First-principles data

crystal & space group & method & result \\
\hline
Y$_{2}$Ni$_{2}$Ir$_{5}$ & R-3m, no. 166 & r2SCAN & hyperbolic bandwidth 0.00 eV; average interband contribution to Im(ε) in the 800–2500 nm range 61 \\
Ba6MgZn2 & Immm & r2SCAN & DOS at the Fermi level 0.79 per eV per atom \\